When Ta at the fcc Cu Σ7 (321)[-111] symmetric tilt GB (solute on the Cu site 1.8 Å away from the interface plane, boundary area of 0.96 nm² per solute atom) is calculated with DFT (r2SCAN) (remark: this method missed its lab check), the segregation energy from a substitutional site in bulk Cu (negative if bound) is -0.58 eV.